| Crystal | Symmetry | Method | Remark | Magnetic moment per atom [μB per atom] |
|---|---|---|---|---|
| Pd2TaGe3 | I4/mmm | r2SCAN | - | 0.00 |
| InPt6Hf | Fm-3m | r2SCAN | - | 0.00 |
| ScTiFe3Si | P63mc | r2SCAN | - | 0.69 |
| Sc2Si | P-62m | r2SCAN | - | 0.64 |
| Al2RhFe | P4/mmm | PBEsol | - | 0.10 |
| BiCl (bismuth(I) chloride) | P-3m1 | r²SCAN+rVV10 | - | 0.00 |
| AlCdCaAsS2 | R3m | r²SCAN+rVV10 | - | 0.00 |
| ReCoCu2AuGe | P1 | r2SCAN | the magnetic order is undecided | 0.01 |
| TlCs2GeTe4 | C2 | r2SCAN | - | 0.00 |
| VNi3P3 | P63/mcm | r²SCAN+rVV10 | - | 0.00 |
| CPN3 | P63/mmc | r²SCAN+rVV10 | - | 0.00 |
| TaFe2Ca2N5 | P-421m | r2SCAN | - | 0.00 |
| RuPoBr6 | Cm | r²SCAN+rVV10 | the magnetic order is undecided | 0.12 |
| Cd3Pr | Fm-3m | PBEsol | 4f moments left out | 0.00 |
| Ir6Ge | R-3 | r2SCAN | - | 0.00 |
| VO (vanadium(II) oxide) | Pmmn | r²SCAN+U | - | 0.00 |
| Fe5Pd | Cmme | r2SCAN | the magnetic order is undecided | 2.31 |
| Zr3Ti2Fe2Pd4Sn5 | P42/nmc | PBEsol | - | 0.00 |
| CuPdMg | Imma | r2SCAN | - | 0.00 |
| Al4PtGe5 | Cmmm | r2SCAN | - | 0.00 |
| TcSi3 | Cmce | r2SCAN | - | 0.00 |
| Cd2VO7P | P21 | r2SCAN | - | 0.00 |
| B34O9S28 | R3 | r²SCAN+rVV10 | - | 0.00 |
| OsTcCr6 | Pm-3 | r2SCAN | - | 0.00 |